With HSE, we obtain for the (100) surface of W3Al8 (C2/m) (4.5 Å film) an E_vac − EF of 4.0 eV.
Calculations on a thin (010)-oriented layer of Ti₅In (about 12 Å thick, with scandium in place of the outermost titanium) with GGA-PBEsol yield an avg. NN distance rNN of 2.857 angstrom, a thickness between the outermost atoms of 10.73 angstrom and a distance from a substituent to the closest unsubstituted atom of the slab of 2.996 angstrom.
With DFT-LDA, we obtain for Sc3Pd2Al4 (P-6) (remark: doubtful: it includes the strain energy of another functional's geometry) a formation energy from the elements of -0.8 eV/atom.
With r²SCAN, we obtain for Nb13Rh3 (Amm2) a lattice parameter a of 6.554 angstrom, a b lattice parameter of 9.187 angstrom and a cell length c of 9.123 angstrom.